Computed values

Calculations on Sn<sub>3</sub>As<sub>4</sub> in P6<sub>3</sub>/m, hexagonal with PET-MAD-S 1.6 (machine-learned potential) yield a single-crystal elastic constant C44 of 13.20 GPa.

With SevenNet-0 (machine-learned potential), we obtain for In<sub>2</sub>AlGaO<sub>6</sub> in R3, rhombohedral a single-crystal elastic constant C44 of 57.48 GPa, a Poisson's ratio (Hill) of 0.310, a speed of sound (longitudinal, polycrystalline) of 6.236 km s⁻¹, an aggregate shear-wave velocity V<sub>S</sub> of 3.271 km s⁻¹ and a θ<sub>D</sub> from elastic constants of 488.9 K.